Simulation summary

Crystal; Symmetry; Theory; Splitting of the top two valence bands [eV]
K₂TlTaTe₄; I-4; r2SCAN+rVV10; 0.48
FrSbS₂; C2/c; r2SCAN+rVV10; 0.28
HgTeO₃ (mercuric tellurite); P-1; r²SCAN; 0.08
NaNbTe2; P63/mmc; r2SCAN+rVV10; 0.00
NaSm₂CuS₄; Cmcm; r²SCAN; 0.04
Rb₂NaPaS₄; P2/m; r2SCAN+rVV10; 0.18
Sr₈Sb₅Br; I-4; r2SCAN+rVV10; 0.00
BaCrO4; P21/c; r²SCAN; 0.00
Ni2In-type calcium dihydride; P6₃/mmc; r²SCAN; 2.11
ZrBr2Cl2; P2/c; r2SCAN+rVV10; 0.14
Zr(SeO₃)₂ (zirconium selenite); P-3m1; r2SCAN+rVV10; 0.11
K3Ag2CeBr9; P-3m1; r2SCAN+rVV10; 0.00